Calculated properties

At the r²SCAN+rVV10//rev-vdW-DF2 level, BHI/Cu(111) (remark: the same calculation in rev-vdW-DF2 missed its lab check; some starts fell apart, so it may be short-lived) shows a formation energy referenced to gas-phase BH3, HI and H2 of -1.93 eV.
At the r2SCAN level, an ordered substitutional alloy with C occupying 1/8 of the Si sites in Si (Fd-3m) (neutral Si7C supercell, space group P-43m, (111)[11-2] shear, all other stress components relaxed) (remark: on a k-mesh that may miss the band edges) shows a computed band gap at 0% shear strain (highest occupied to lowest unoccupied level, zero if the dopant adds carriers) of 0.00 eV, a computed band gap at 1.4% shear strain (highest occupied to lowest unoccupied level, zero if the dopant adds carriers) of 0.00 eV, a computed band gap at 3.5% shear strain (highest occupied to lowest unoccupied level, zero if the dopant adds carriers) of 0.00 eV, a computed band gap at 7% shear strain (highest occupied to lowest unoccupied level, zero if the dopant adds carriers) of 0.00 eV, a computed band gap at 10.5% shear strain (highest occupied to lowest unoccupied level, zero if the dopant adds carriers) of 0.00 eV and a computed band gap at 14% shear strain (highest occupied to lowest unoccupied level, zero if the dopant adds carriers) of 0.00 eV.
At the r²SCAN+rVV10 level, a fully strained (unrelaxed in-plane) epitaxial Mo layer on Pd(110) shows a biaxial misfit strain relative to fcc (110) at equal atomic volume (tensile positive) of -1.8 %.
According to r2SCAN, a hydroxyl's H at an O vacancy holding two H (charge +2) in amorphous In-Ga-Zn-O (In:Ga:Zn = 1:1:4) (remark: such values missed their lab check, which had only other elements; a learned potential made the glass) has an average absolute value of C_Q(²H) across 4 sites of 0.262 MHz, a min. absolute ²H QCC (C_Q, 4 sites) of 0.246 MHz, an unsigned quadrupolar coupling C_Q of the ²H nucleus, greatest value among 4 sites of 0.273 MHz and a SD (1σ) of abs(C_Q) for ²H over 4 sites of 0.012 MHz.
According to rev-vdW-DF2, solid Ga3(C6H14Sb)3(Me)6 (C6H14Sb has SMILES C[CH](C)[Sb-][CH](C)C) (molecular solid crystallizing in P21/c, primitive cell containing 4 formula units) has a volumetric mass density of 1.711 g/cc and a unit cell dimension along the unique axis of 10.427 Å.
According to transition-state theory on r²SCAN+rVV10, tetrakis(dimethylamido)hafnium adsorbed on a full inhibitor layer of acetic acid (bound by AcOH + OH* → C2H3O2* + H2O; 0.7 per nm²) on methylated amorphous SiO2 (a model of SiOCH), with 2.8 Si-CH3 and 1.4 OH per nm² (1.45 nm² cell) (remark: not checked against measurements; one patch of a glass that a learned potential made; the slab may have a lower form; with estimated vibrations) has an Arrhenius E_des for intact molecular desorption at 250 °C of 0.68 eV, a log10 of the prefactor of molecular desorption in s⁻¹ at 250 °C of 19.1, a decadic logarithm of the molecular desorption rate constant in s⁻¹ at 150 °C of 10.9 and a decadic logarithm of the molecular desorption rate constant in s⁻¹ at 250 °C of 12.5.
According to transition-state theory on RPBE//r²SCAN+rVV10, the etch step H2O2(g) → H2O (near the surface, with no covalent bond to it) + O (on the site's neighbour Si and a further Ge), with the surface's Si-Ge parted (the first reaction of H2O2 near the Si-Si back bond of (*Ge)(*GeH)(*Si)SiH) on Si0.5Ge0.5(100)-(2×1), with one H on each dimer atom (at a site with one Si that starts bonded to Si at 2.36, Si at 2.36, Si at 2.39 and Ge at 2.41 Å, 1.22 nm² cell) (remark: r2SCAN+rVV10 missed its lab check on barriers; another bond may react more easily; one random arrangement of the alloy) has a log10 reaction rate (s⁻¹ per free site, from gas, 1 Torr, 25 °C) of -13.4, a log10 reaction rate (s⁻¹ per free site, from gas, 1 Torr, 250 °C) of -6.4 and a log10 reaction rate (s⁻¹ per free site, from gas, 1 Torr, 600 °C) of -2.5.
At the LAK on r²SCAN geometries level, an O atom (bonded to 1 In and 2 Ga; 3.03 Å from the defect) at an O vacancy holding one H (charge +1; as H on metal; the missing O was bonded to 3 In and 1 Ga; nearest metals Ga at 2.1 Å, In at 2.2 Å, In at 2.3 Å, In at 2.6 Å and Zn at 3.6 Å) in amorphous In-Ga-Zn-O (In:Ga:Zn = 3:2:1) (remark: such values missed their lab check; a learned potential made the glass) shows an electric quadrupole coupling constant C_Q of the O-17 nucleus of 5.87 MHz.
According to rev-vdW-DF2//r²SCAN+rVV10, trimethylaluminium adsorbed on bare Ru(0001) surface (A = 1.01 nm² per cell) (remark: this method missed its lab check on desorption) has a molecular E_ads, negative for exothermic adsorption of -1.81 eV.
At the HSE06-D3(BJ)//r²SCAN+rVV10 level, the ligand transfer F* + TiCl4 → Cl* + TiFCl3, which hands Cl to a top Hf atom (originally bonded to 6 F) on HfF4(100) (1.52 nm² cell) (remark: r2SCAN+rVV10 missed its lab check on barriers; a higher saddle may lie on the way; a lower path may exist; the saddle may be that of another motion) shows an activation energy from the adsorbed state of 0.41 eV, a transition-state energy vs. reactants at infinite separation of -0.57 eV, a transition-state energy relative to the adsorbed products of 0.06 eV and a largest cumulative energy rise from any state to a later one on the reaction and desorption pathway of 0.98 eV.
At the PBEsol on r²SCAN+rVV10 geometries level, a missing N atom at the 180° domain boundary on (21-30) in wurtzite-phase AlN (IDB* domain wall, kink-to-kink distance 2½ cells, step carried by the kinks already present, charge state q = +1, planar defect density of 1 per 82 Å² of wall) (remark: not checked against measurements; uncorrected for its images' field, which can attract the wall) shows an energy barrier for the domain wall to step through the defect in the easier direction of 0.549 eV, a domain-wall step barrier through the defect, harder direction of 0.550 eV, an Ea for domain-wall motion past the defect (overall, easy direction) of 1.150 eV and an overall activation energy for the domain wall to cross the defect, harder direction of 1.176 eV.
According to r2SCAN, an O vacancy in a stack of amorphous Al2O3 between TiN(001) electrodes (6.8 Å from the electrode's outer plane at interface 2, in the amorphous Al2O3, at a site bonded to 3 Al, 8.6×10¹³ per cm²) (remark: one site in one model; not checked against measurements) has an E_f(EF,electrode) relative to molecular O2 of 6.34 eV, a scavenging energy of this site's O into the electrode onto an inner N site, the displaced N moving towards or into the interface (negative if favorable) of 7.03 eV, an E_scav(O), this site → pre-existing V_N in the electrode (negative = exothermic) of 1.73 eV and a ΔE_seg of O from this site to the nearer interface (negative = favourable) of 1.93 eV.